DFT results

formula, symmetry, system, theory, remark, result
Li2MgMn3O8, "R-3m, #166", -, PET-OMat-S (machine-learned potential), -, average volume per atom 10.3 Å³/atom
CuBiBr2I2, P2/m, at 4.5 GPa, LDA+U, doubtful, hole effective mass (harmonic mean over directions) 0.623 m_0